Computed values

Q: What does HSE06 give for BiRuTe (P21/c, No. 14)?
A: The theoretical minimum direct band gap is 1.02 eV.

Task: estimate the r2SCAN result for orthorhombic Ca2Si (Pnma, No. 62).
Answer: ε(0) 24.9

Q: What does r2SCAN give for GaNNi3 (Pm-3m, No. 221)?
A: The V/N is 10.5 Å³ per atom.

Q: What does r²SCAN+rVV10 give for Br3CaI3Mg2 (P31m, No. 157)?
A: The density ρ is 4.06 g/cm³ and the cohesive energy of the solid is 3.27 eV atom⁻¹.

Q: What does r2SCAN give for Li2O5Ti2 (Ccc2, No. 37)?
A: The isotropic average of the lattice thermal conductivity tensor at room temperature without isotopic disorder (phonon Boltzmann equation, r2SCAN meta-GGA) is 5.44 W/(m K) and the 4ph scattering rate Γ_4ph normalised by the total rate for heat-carrying modes at room temperature (BTE with r2SCAN force constants) is 19 %.

Task: estimate the r2SCAN result for Hg2InMg2 (I4mm, No. 107).
Answer: E_form -0.14 eV atom⁻¹

Q: What does r2SCAN give for BiNaS2 (Fd-3m, No. 227)?
A: The m*_DOS,e is 1.73 m_e, the m*e along the lightest axis is 0.36 m_e, the m*e along the heaviest axis is 0.36 m_e, the vertical energy gap from the conduction band edge to the next band up is 0.86 eV, the hole density-of-states effective mass is 11.67 m_e and the minimum eigenvalue of the hole effective-mass tensor is 1.80 m_e.

Q: What does r²SCAN+rVV10 give for NbP (I41md, No. 109)?
A: The density ρ is 6.48 g/cm³, the ΔE vs. competing phases is -166 meV per atom, the cohesive energy of the solid is 6.29 eV atom⁻¹ and the electronic density of states at the Fermi level N(EF) is 0.05 per eV per atom.
In experiments on it, the density is 6.5 g/cm³ (tetragonal, 298 K).

Q: What does phonons alone in r²SCAN, at 300 K give for fluorite-type H2Y?
A: The electron mean free path λ at room temperature (r2SCAN) is 9.5 nm.

Q: What does r2SCAN give for the (102) CuGe2La3 surface (Pnma, No. 62)?
A: The WF is 2.67 eV.

Q: What does r²SCAN+rVV10 with independent particles and r²SCAN+rVV10's gap, where absorption reaches 1 per μm give for Na2AgSb (Cmcm) (remark: by direct transitions alone, 0.43 eV above the indirect gap)?
A: The absorption onset (α = 1 μm⁻¹) is 1.26 eV.

Task: estimate the rev-vdW-DF2 result for BrFTl2 (I-4m2, No. 119).
Answer: magnetic moment per atom 0.00 Bohr magnetons per atom